First-principles data

| Compound | Space group | Case | Theory | Remark | Result |
|---|---|---|---|---|---|
| wurtzite AlN | No. 186 | Pt substitutional on Al, net spin moment: 2 μB for charge -1, 1 μB for charge -2 | HSE06 | such values missed their lab check | emission width at 0 K (electron capture at charge -1) 0.38 eV; emission width at 0 K (hole capture at charge -2) 0.41 eV |
| rutile GeO2 | P42/mnm | Zn on Ge's site, net spin 3 μB at charge +1 and 2 μB at charge 0 | DD-r2SCAN | such values missed their lab check | emission width at 0 K (electron capture at charge +1) 0.55 eV |
| monoclinic ZrO2 | - | Au substitutional on Zr, total magnetization (μB): 1 for q = -2, 0 for q = -3, metastable minimum for q = -3 | DD-r2SCAN | such values missed their lab check | emission width at 0 K (electron capture at charge -2) 0.46 eV |
| alpha-Al2O3 | R-3c | Ge on Al's site, net spin 1 μB at charge 0 and 0 μB at charge -1 | DD-r2SCAN | one charge is never the lowest (negative U); such values missed their lab check | emission width at 0 K (electron capture at charge 0) 0.83 eV; emission width at 0 K (hole capture at charge -1) 0.75 eV |
| zinc-blende CdTe | No. 216 | Ge substitutional on Cd, net spin moment: 0 μB for charge +2, 1 μB for charge +1 | HSE06 | such values missed their lab check | emission width at 0 K (electron capture at charge +2) 0.18 eV |
| 4H-SiC | - | C self-interstitial paired with a P substitutional on C, h configuration on the C sublattice, M(q = +3) = 0 μ_B, M(q = +2) = 1 μ_B, with the q = +2 state metastable | HISS | it has rearranged away from the named sites; the pair isn't bound at some charges; such values missed their lab check | emission width at 0 K (electron capture at charge +3) 0.39 eV; emission width at 0 K (hole capture at charge +2) 0.55 eV |
| hexagonal La2O3 | No. 164 | Sr substitutional on La, net spin moment: 2 μB for charge +1, 1 μB for charge 0 | HISS | the same atoms are lower as another defect; such values missed their lab check | emission width at 0 K (electron capture at charge +1) 0.46 eV |
| monoclinic HfO2 | No. 14 | vacant O site paired with a vacant O site, at O sites with 4 Hf neighbors (average 2.20 Å) and 3 Hf neighbors (average 2.08 Å), spin moment 1 μB in the +1 charge state and 0 μB in the 0 charge state | HSE06 | the host also self-traps holes; such values missed their lab check | emission width at 0 K (hole capture at charge 0) 0.44 eV |
| cubic BAs | F-43m | Ti on B's site, net spin 0 μB at charge +1 and 1 μB at charge 0, in a metastable form at charge 0 | DD-r2SCAN | it has rearranged away from the named sites; such values missed their lab check | emission width at 0 K (electron capture at charge +1) 0.07 eV; emission width at 0 K (hole capture at charge 0) 0.14 eV |
| beta-Si3N4 | - | Si antisite on the N site paired with an Al substitutional on Si, nitrogen site having 3 silicon neighbours, mean distance 1.73 Å, excess of spin-up over spin-down worth 0 μB at charge 0 and 1 μB at charge -1, charge -1 relaxed to a metastable form | r2SCAN | one charge is never the lowest (negative U); the pair isn't bound at some charges; such values missed their lab check | emission width at 0 K (hole capture at charge -1) 0.43 eV |
| c-BN | - | C substitutional on B, net spin moment: 1 μB for charge 0, 0 μB for charge -1 | DD-r2SCAN | one charge is never the lowest (negative U); such values missed their lab check | emission width at 0 K (hole capture at charge -1) 0.85 eV |
| α-quartz SiO2 | - | Sn substitutional on Si paired with a P substitutional on Si, total magnetization (μB): 1 for q = 0, 0 for q = -1, metastable minimum for q = -1 | HISS | such values missed their lab check | emission width at 0 K (electron capture at charge 0) 0.62 eV; emission width at 0 K (hole capture at charge -1) 0.60 eV |
| cubic Y2O3 | Ia-3 | vacancy of Y, on the Y site with 6 O neighbours at a mean 2.28 Å, net spin 1 μB at charge -2 and 0 μB at charge -3 | HISS | one charge is never the lowest (negative U); the host also self-traps holes; such values missed their lab check | emission width at 0 K (hole capture at charge -3) 0.55 eV |
| diamond (C) | - | monovacancy paired with a substitutional N dopant, net spin moment: 0 μB for charge +1, 1 μB for charge 0 | HSE06 | may be a broken-symmetry spin state; such values missed their lab check | emission width at 0 K (electron capture at charge +1) 0.24 eV; emission width at 0 K (hole capture at charge 0) 0.23 eV |
| bixbyite In2O3 | - | vacant O site paired with a vacant In site, In sublattice position coordinated by 6 O atoms, mean separation 2.19 Å, total spin magnetization 1 μB (charge state 0), 0 μB (charge state -1) | DD-r2SCAN | one charge is never the lowest (negative U); the host also self-traps holes; such values missed their lab check | emission width at 0 K (hole capture at charge -1) 0.45 eV |
| β-Ga2O3 | C2/m | Mg on Ga's site next to a vacancy of Ga, on the Ga site with 4 O neighbours at a mean 1.84 Å and the Ga site with 6 O neighbours at a mean 2.00 Å, net spin 2 μB at charge -2 and 1 μB at charge -3, in a metastable form at charge -2 | DD-r2SCAN | the pair isn't bound at some charges; an unsure charge correction; the host also self-traps holes; its two charges lie on unlike sites; such values missed their lab check | emission width at 0 K (hole capture at charge -3) 0.51 eV |